| Formula | Space group | Case | Theory | Remark | Result |
|---|---|---|---|---|---|
| Ba5Sr4Ca4 | P-1 | Mg_Sr center, site fraction 1/8 | r2SCAN+SOC | - | density of states within about 0.4 eV of the Fermi level 1.326 states/eV per atom |
| LaScPd2 | P4/mmm | neutral Pd-on-Sc antisite, 32-atom cell | optPBE-vdW | - | density of states within about 0.4 eV of the Fermi level 0.806 states/eV per atom |
| Ir4Co | C2/m | Co_Ir[0] center, supercell size: 30 atoms | r²SCAN | - | density of states within about 0.4 eV of the Fermi level 0.942 states/eV per atom; spin polarisation near the Fermi level -12.40 %; net spin moment of the cell 16.39 μB; largest spin moment on one atom 2.008 μB |
| CaFeB | P4/nmm | V_Ca[0] center, supercell size: 24 atoms | r²SCAN | - | density of states within about 0.4 eV of the Fermi level 0.516 states/eV per atom; spin polarisation near the Fermi level -40.81 %; net spin moment of the cell 9.881 μB; largest spin moment on one atom 1.459 μB |
| Au14ZnIn | P4/mmm | - | HSE06 | - | density of states within about 0.4 eV of the Fermi level 0.258 states/eV per atom |
| CaCo2B2N | I4/mmm | O_N center, site fraction 1/5 | HSE06 | doubtful: the cell isn't fully relaxed | density of states within about 0.4 eV of the Fermi level 0.243 states/eV per atom; spin polarisation near the Fermi level -25.90 %; net spin moment of the cell 16.63 μB; largest spin moment on one atom 2.004 μB |
| Sr10Si10O | C2/m | - | r2SCAN+D3(BJ)+SOC | - | density of states within about 0.4 eV of the Fermi level 0.283 states/eV per atom |
| MgPt2Ga | P4/mmm | Ag_Pt center, site fraction 1/16 | mBEEF | - | density of states within about 0.4 eV of the Fermi level 0.280 states/eV per atom |
| tau4-FeAl3Si2 | Pbcn | Bi_Si center, site fraction 1/8 | LDA | - | density of states within about 0.4 eV of the Fermi level 0.241 states/eV per atom |
| Ba4Ga3Ge | Pmm2 | Ge_Ga[0] center (site 2 of 3), supercell size: 32 atoms | HSE06 | - | density of states within about 0.4 eV of the Fermi level 0.648 states/eV per atom |
| Sb3Se4 | - | freestanding sheet | LDA | doubtful | density of states within about 0.4 eV of the Fermi level 0.368 states/eV per atom |
| HfZrSbAs | P63mc | V_Sb[0] center, supercell size: 32 atoms | HSE06 | - | density of states within about 0.4 eV of the Fermi level 0.324 states/eV per atom |